1. B20 PtAl (P213), at 5 GPa: PET-OMAD-S (machine-learned potential) longitudinal speed of sound in a polycrystal 4.885 km/s, transverse speed of sound in a polycrystal 2.449 km/s, elastic Debye temperature 339.0 K
2. 3C-GaP: DFT-PBEsol longitudinal speed of sound in a polycrystal 6.115 km/s, transverse speed of sound in a polycrystal 3.574 km/s, elastic Debye temperature 434.2 K [measured: longitudinal speed of sound = 6.32 km/s (298 K), transverse speed of sound = 3.75 km/s, Debye temperature = 446 K (300 K)]